Calculated properties

[B3LYP-D4/C-PCM] first transition state in the aqueous cleavage of the Si-H bond of Si(OH)3-H by F⁻ with NH4⁺, 3 further explicit waters, etchant at 1 mol/L, its parts already together, associative path; at this point: Si-F forms: Si-H distance (bond to the leaving group) = 1.471 Å, magnitude of the imaginary frequency = 113 cm-1, Si-F distance (forming bond) = 2.152 Å, angle between the forming bond and the bond to the leaving group = 78 degrees
[r2SCAN] rhombohedral LaAlO3 (R-3c), Hf on Al's site next to Si on Al's site, charge +2, atom: Si with 6 O at 1.78 to 1.82 Å, part of the defect: Bader charge of Si (ground state) = 3.23 e
[PBEsol ΔSCF on r²SCAN+rVV10 geometries] bare h-La2O3(0001), C atom (in C4F3; bonded to F and C, and to O of the surface; C-F 1.33 Å, C-C 1.46 Å, C-surface O 1.21 Å) of reacted hexafluorobutadiene (split into 3 × F (on La) and C4F3 (on La and O)), areal coverage of 0.83 per square nanometer (remark: not checked against measurements; other products may be lower; a little less sure, as it converged slowly): core-level C 1s binding-energy shift (relative to C bonded to 2 F and C in gaseous C4F6) = -1.93 eV
[PBE0-D3(BJ)/SMD//B3LYP-D4] aqueous cleavage of the B-O bond of B(OH)2-OPO(OH)2 (a cluster model of borophosphosilicate glass) by water (helped by H3PO4), with 3 extra explicit water molecules and 1 M etchant, via an associative route (remark: this method missed its lab check; the change with temperature is unreliable): log10 of the Eyring rate per bond in s⁻¹ (80 °C, 1 mol/L of etchant) = 7.6
[r²SCAN on HSE06 geometries] zinc-blende SiGe, Pt_Si, an ordered alloy, charge +1, spin 1/2, about C3v symmetry, nucleus: Ge with 3 Si at 2.39 to 2.42 Å and 1 Pt at 2.43 Å, 2.43 Å from the atom with the most spin, mean of 3 alike (remark: sensitive to the k-mesh; rough, as it's sensitive to the k-mesh; the isotropic part lacks core polarization): isotropic ⁷³Ge hyperfine coupling a = -2.47 MHz, axial ⁷³Ge hyperfine coupling b (A∥ = a + 2b) = -1.66 MHz
[ωB97X-D3(BJ)] transition state for the gas-phase protolysis reaction ReCl5 + H2O2 → Re(OOH)Cl4 + HCl, triplet PES: Re-Cl distance (breaking bond) = 2.55 Å, Re-Cl Mayer bond order (breaking bond) = 0.53, H-O distance (breaking bond) = 1.35 Å, H-O Mayer bond order (breaking bond) = 0.28, Re-O distance (forming bond) = 1.97 Å, Re-O Mayer bond order (forming bond) = 0.88
[PBE0-D3(BJ)/SMD//B3LYP-D4] hydrolytic cleavage of the silicon–nitrogen bond of the SiBN model compound SiF3-NHBH2 by H3O⁺ in aqueous acid, with 3 extra explicit water molecules and 1 M etchant, via an associative route (remark: this method missed its lab check; probably too high, as the hydronium must stay beside the bond): Gibbs energy of the third intermediate relative to the separated reactants (adduct, 25 °C) = 52.5 kJ/mol, Gibbs energy of the fourth transition state relative to the separated reactants (Si-N breaks and H transfer, 25 °C) = 86.8 kJ/mol, Gibbs energy of the product complex relative to the separated reactants (25 °C) = 1.5 kJ/mol
[rev-vdW-DF2 on r²SCAN+rVV10 geometries] a-WO3, reaction W-O + H2S → W-SH + H-O of one molecule with one W-O bond, at one 1.7 Å bond picked for a low product, with the attacked W bonded to 4 O, and the leaving O to 1 W (remark: not checked against measurements; a learned potential made the glass; other bonds change too; its cells are open ones, with large voids; the search is unsure in glasses with a metal): energy of the molecule beside the bond before it reacts (relative to the free gas and the empty glass) = -0.30 eV
[HISS] an O vacancy with added N near the interface of amorphous SiO2 on amorphous InGaZnO4 (model 2), 1.3 Å into the amorphous InGaZnO4 from interface 2 (remark: one site in one model; a metastable level in HSE06; the defect moves or rebonds away from this site; includes a wider rearrangement of the stack; the same calculation in HSE06 missed its lab check): transition level above valence band of amorphous InGaZnO4 (+4/+3) = 2.42 eV
[PBEsol with a finer k-mesh on r²SCAN+rVV10 geometries] short-circuited Nb(110)/Pca2_1-Hf0.5Zr0.5O2(001)/Nb(110) heterostructure, single-domain cation-ordered film of 8 cation layers, sharp interfaces, bcc Nb electrodes strained to the film lattice, P relative to cubic fluorite (remark: the same calculation in r2SCAN+rVV10 missed its lab check; includes any change in the interface's bonding): change in the electron barrier on polarization switching (pointing away from the electrode minus toward it) = 0.04 eV
[r²SCAN ΔSCF on r²SCAN+rVV10 geometries] clean W(110), surface W atom (bonded to 10 W, and to 3 C of the adsorbate; 0.1 Å above the adsorbate-free surface's top heavy atom) beside intact adsorbed Ru(EtCp)2, areal coverage of 0.88 per square nanometer (remark: its lab check passed, but had no case like this; partly dissociated, with a bond stretched by over 18%): core-level W 4f7/2 binding energy (from the Fermi level, calibrated to one measured line) = 31.28 eV, core-level W 4f7/2 binding-energy shift (relative to the substrate's own line) = -0.11 eV, initial-state part of the W 4f7/2 shift (relative to the substrate's own line) = -0.07 eV, final-state (screening) part of the W 4f7/2 shift (relative to the substrate's own line) = -0.04 eV
[r2SCAN] tungsten disilicide (No. 139), Pd_W (remark: not checked against measurements; may not be converged with the cell's size): solution energy (against bulk Pd and bulk W) = 2.08 eV
[DD-PBE0 on HSE06 geometries] C (Fd-3m), Mn on C's site, charge +1, spin 1, about C3v symmetry, nucleus: Mn with 12 C at 1.77 to 2.56 Å, part of the defect and with the most spin (remark: transition-metal guests' couplings missed their lab check; the orbital term is left out, and may be large): isotropic ⁵⁵Mn hyperfine coupling a = -24.8 MHz, axial ⁵⁵Mn hyperfine coupling b (A∥ = a + 2b) = 1.17 MHz
[HISS] oxygen interstitial close to the amorphous HfO2/amorphous In2O3 interface, 1.1 Å into the amorphous In2O3 from interface 2, bonded to 2 In + 1 O at charge +2, bonded to 1 Hf + 3 In at charge -2 (remark: one site in one model; includes a wider rearrangement of the stack; the defect moves or rebonds away from this site; not converged with the cell's size; its depth differs with its charge; the same calculation in HSE06 missed its lab check): effective correlation energy U (charge +1) = -2.30 eV, effective correlation energy U (charge 0) = 2.37 eV
[PBEsol on r²SCAN geometries] rearranged form of bare β-Ga2O3(010), recoil ejection of Ga from the surface, kick along the outward normal to the Ga atom, which has 4 Ga-O bonds to the surface and lies 0.29 Å below the highest atom, 1.37 nm² cell at 0 K (remark: not checked against measurements): frozen-atom removal energy (to take neutral Ga far away with every atom frozen) = 11.76 eV
[ωB97X-D3(BJ)] gas-phase ligand exchange Cu(dmap)2 + SiH(CH3)3 → CuH(dmap) + Si(CH3)3(OCH(CH2N(CH3)2)(CH3)), dmap: 1-dimethylamino-2-propoxide: reaction entropy at 298 K and 1 bar = 37.5 J/(mol K), zero-point contribution to the reaction enthalpy = -4.1 kJ/mol